{"formula": "ordered W0.5Mo0.5O3", "sg": "P4/mmm", "case": "at 6 GPa", "xc": "DFT (PBE)", "lattice parameter a [Å]": 5.366, "c-axis length [Å]": 3.794, "ρ [g/cm³]": 5.713, "average nearest-neighbor distance [Å]": 1.894, "distance from tungsten to the closest atom in its first coordination shell [Å]": 1.897, "maximum distance from W to its first-shell neighbors [Å]": 1.902}
{"formula": "cubic CaVO3", "xc": "DFT (PBE)", "remark": "doubtful: it includes the strain energy of another functional's geometry", "formation energy from the elements [eV/atom]": -2.65}
{"formula": "TaVNbCN2", "sg": "Amm2", "case": "+3% biaxial strain in the (010) plane", "xc": "PET-OMat-S (machine-learned potential)", "E_strained − E_unstrained [meV atom⁻¹]": 31.40, "mean in-plane normal stress in the tension-positive convention [GPa]": 14.56}
{"formula": "LiCa2BiO4", "sg": "P4/mmm", "case": "on the lattice of LiCa2InO4", "xc": "PW91", "calculated VBM–CBM gap [eV]": 0.00}